DFT results

wurtzite GaN, W in an interstitial position, spin-polarized, total moment 0 μB at charge state +4 and 1 μB at charge state +3, not the lowest-energy structure but a metastable one at charge state +4
functional: HSE06 hybrid DFT
(4+/3+) transition level above the valence band: 0.88 eV
(4+/3+) transition level below the conduction band: 2.33 eV

Cl on S's site in free-standing monolayer 2H-MoS2
functional: rev-vdW-DF2
remark: such values missed their lab check
(1+/0) donor level above the valence band: 1.16 eV
(1+/0) donor level below the conduction band: 0.57 eV
Fermi-level position of the +1/0 charge-state transition, with the vacuum level as zero: -5.00 eV
(0/1−) acceptor level above the valence band: 1.99 eV
(0/1−) acceptor level below the conduction band: -0.26 eV
Fermi-level position of the 0/-1 charge-state transition, with the vacuum level as zero: -4.17 eV

monoclinic HfO2 (space group No. 14), Mg dopant on a Hf site adjacent to H in an interstitial position, energetically preferred configuration in each charge state
functional: r2SCAN meta-GGA
remark: the pair may not be bound; not checked against measurements
(1−/3−) transition level above the valence band: 3.90 eV
∂(ε(-1/-3) − E_VBM)/∂P: 22 meV/GPa
shift per unit pressure of the (-1/-3) trap depth measured from the conduction band edge, EC − ET: -16 meV/GPa

HfSiO4 (space group No. 141), Si vacancy defect, spin-polarized, total moment 1 μB at charge state -3 and 0 μB at charge state -4, not the lowest-energy structure but a metastable one at charge state -4
functional: r2SCAN meta-GGA
remark: one charge is never the lowest (negative U); this method missed its lab check
(3−/4−) transition level above the valence band: 2.24 eV
(3−/4−) transition level below the conduction band: 3.76 eV

H interstitial impurity inside a free-standing trigonal-prismatic (2H) MoSe2 monolayer
functional: HSE06 hybrid DFT
remark: such values missed their lab check
(1+/0) donor level above the valence band: 1.21 eV
(1+/0) donor level below the conduction band: 0.77 eV
Fermi-level position of the +1/0 charge-state transition, with the vacuum level as zero: -4.51 eV
(0/1−) acceptor level above the valence band: 2.00 eV
(0/1−) acceptor level below the conduction band: -0.02 eV
Fermi-level position of the 0/-1 charge-state transition, with the vacuum level as zero: -3.73 eV

GaAl7N8 (space group No. 8), C dopant on a Ga site, ordered phase of the alloy
functional: HSE06 hybrid DFT
remark: a charge may not be stable; the host's gap may be too narrow; this method missed its lab check
(1+/0) donor level above the valence band: 3.87 eV
(1+/0) donor level below the conduction band: 1.36 eV
(0/1−) acceptor level above the valence band: 3.92 eV
(0/1−) acceptor level below the conduction band: 1.31 eV

substrate-free 1L 2H-WS2 with one Sc adatom
functional: dielectric-dependent range-separated hybrid r2SCAN
remark: a charge is only barely stable; such values missed their lab check
(0/1−) acceptor level above the valence band: 2.86 eV
(0/1−) acceptor level below the conduction band: 0.07 eV
Fermi-level position of the 0/-1 charge-state transition, with the vacuum level as zero: -3.57 eV

4H-SiC (space group P63mc), interstitial B
functional: G0W0 from r2SCAN + r2SCAN relaxation energies
remark: a lower state may be missing; an unsure finite-size correction; the host's gap may be too narrow; not converged with the cell's size; not checked against measurements
(3+/2+) triple donor level above the valence band: 1.04 eV